Simulation summary

ScNi₂Si₃ [#139] | the RPA on formation and cohesion (on r²SCAN's orbitals) | cohesive energy by the RPA: 4.89 eV per atom | formation energy by the RPA: -0.59 eV per atom
MnCu₄Sn [#216] | the RPA on formation and cohesion (on r²SCAN's orbitals) | cohesive energy by the RPA: 3.23 eV per atom
CaIn2 [Imma] | the RPA on formation and cohesion (on r²SCAN's orbitals) | cohesive energy by the RPA: 2.56 eV per atom
Ti₄CO₄ [#12] | the RPA on formation and cohesion (on r²SCAN's orbitals) | cohesive energy by the RPA: 6.47 eV per atom
α-Ti₃SiC₂ | the RPA on formation and cohesion (on r²SCAN's orbitals) | cohesive energy by the RPA: 6.27 eV per atom
B₃N₃I₂ [#8] | the RPA on formation and cohesion (on r²SCAN's orbitals) | cohesive energy by the RPA: 5.14 eV per atom | formation energy by the RPA: -0.96 eV per atom
Y₃ScP₄ [#160] | the RPA on formation and cohesion (on r²SCAN's orbitals) | cohesive energy by the RPA: 5.35 eV per atom | formation energy by the RPA: -1.58 eV per atom
Sc₂TiIr₅B₂ [#127] | the RPA on formation and cohesion (on r²SCAN's orbitals) | cohesive energy by the RPA: 6.91 eV per atom
BaCaB₄C₄ [#13] | the RPA on formation and cohesion (on r²SCAN's orbitals) | cohesive energy by the RPA: 5.72 eV per atom | formation energy by the RPA: -0.31 eV per atom
Mn₂Cu [#139] | the RPA on formation and cohesion (on r²SCAN's orbitals) | cohesive energy by the RPA: 2.85 eV per atom
YMgCu₄ [#65] | the RPA on formation and cohesion (on r²SCAN's orbitals) | cohesive energy by the RPA: 3.28 eV per atom | formation energy by the RPA: -0.17 eV per atom